{"compound": "LiRhF4", "space_group": "P2/c", "method": "DFT (r2SCAN)", "density ρ [g/cc]": 4.73, "E_hull (compound itself excluded from the hull) [meV per atom]": 34, "cohesive energy (E_coh) [eV/atom]": 4.01}
{"compound": "rhombohedral CsGeI3", "method": "r2SCAN+rVV10, for one domain at 0 K", "absolute value of the piezoelectric charge constant d_33 along the c axis [pC/N]": 31.4}
{"compound": "Cs4MoO5", "space_group": "C2, no. 5", "method": "DFT (r2SCAN)", "V/N [Å³ per atom]": 23.5}
{"compound": "NaH", "space_group": "P63/mmc", "method": "DFT (r2SCAN)", "density ρ [g/cc]": 1.43, "E_hull (compound itself excluded from the hull) [meV per atom]": 58, "cohesive energy (E_coh) [eV/atom]": 1.94, "lab value": "NaH (Fm-3m): density = 1.39 g/cm³ (relative density), cohesive energy = 91.8 kcal/mol (298 K)"}
{"compound": "Zr2S", "space_group": "P6_3/mmc, no. 194", "method": "r2SCAN+rVV10", "α_sol (flat surface) [%]": 46, "plasmonic quality factor −ε_1/ε_2 at 633 nm": 0.09, "reflectance at 633 nm [%]": 54, "visible light transmittance of a film 10 nm thick [%]": 29, "reflectance difference between polarizations at 633 nm [points]": 11}
{"compound": "SrY2Si3O10", "space_group": "P4/mmm", "method": "DFT (r2SCAN)", "magnetic moment per atom [μB per atom]": 0.00}
{"compound": "Ca2GaGe3", "space_group": "P6_3mc, no. 186", "method": "DFT (r2SCAN)", "density ρ [g/cc]": 4.45, "cohesive energy (E_coh) [eV/atom]": 3.64, "DOS at the Fermi level [per eV per atom]": 0.216}
{"compound": "Sr4InGe3", "space_group": "Pmm2, no. 25", "method": "DFT (r2SCAN)", "unscreened plasma frequency ω_p from the r²SCAN functional [eV]": 2.26, "ρ(300 K) for 8 nm × 8 nm wire from r2SCAN [μΩ·cm]": 42.9, "phonon-limited resistivity at 77 K from the Ziman formula (r2SCAN) [μΩ·cm]": 8.80, "temperature coefficient of resistivity (TCR) due to electron-phonon scattering at 300 K, calculated with r2SCAN [% per K]": 0.35, "electron transport lifetime τ_tr at 300 K (Drude model, r2SCAN) [fs]": 20.9, "electrical resistivity anisotropy ratio (max/min)": 20.21}
{"compound": "NaAgSe", "space_group": "Pnma", "method": "hybrid DFT (HSE06)", "calculated smallest direct gap [eV]": 0.81}
{"compound": "CaBN", "space_group": "C2/m, no. 12", "method": "DFT (r2SCAN)", "V/N [Å³ per atom]": 13.6}
{"compound": "LiPS2", "space_group": "Cc, no. 9", "method": "DFT (r2SCAN)", "V/N [Å³ per atom]": 19.1}
{"compound": "CsK2OI", "space_group": "P4/mmm, no. 123", "system": "element: K", "method": "a learned potential, harmonic, on a structure that the potential relaxed and DFT didn't", "frequency of the softest zone-centre optic mode with a machine-learning interatomic potential (negative when imaginary) [cm⁻¹]": 30, "highest Γ-point phonon frequency without LO-TO splitting (machine-learning potential) [cm⁻¹]": 207, "phonon ω_min over cell-doubling q (ML potential, < 0 if imaginary) [cm⁻¹]": -12, "imaginary soft-mode frequency from an ML potential (most negative value, 0 if none) [cm⁻¹]": -12, "MLIP maximum phonon frequency [cm⁻¹]": 318}